rev-vdW-DF2 predicts that the reaction CH2NH* → CH2* + NH* on Mo/Si-terminated tetragonal MoSi2(110) has a C-N distance in the transition state (breaking bond) of 2.21 Å, a magnitude of the transition state's imaginary frequency (rigid slab) of 352 cm-1, a net Bader charge on the adsorbate in the transition state of -1.44 e and a zero-point correction to the forward barrier of -0.11 eV.
HSE06 predicts that a Ti-on-Hf substitution (Ti(Hf)) in HfZrO4 (hafnium zirconium oxide) (Pc, No. 7) (polar orthorhombic phase, Hf and Zr in alternate (001) planes, charge +2, spin 1, about C1 symmetry, nucleus: Zr with 7 O at 2.10 to 2.23 Å, 2.19 Å from the atom with the most spin) (remark: hardly checked against measurements for such a metal; a lower, rearranged state exists; the isotropic part is numerically unsure by about 3 MHz; the isotropic part lacks core polarization) has a principal ⁹¹Zr hyperfine value (smallest in size) of 5.65 MHz, a principal ⁹¹Zr hyperfine value (middle in size) of 6.08 MHz and a principal ⁹¹Zr hyperfine value (largest in size) of 6.67 MHz.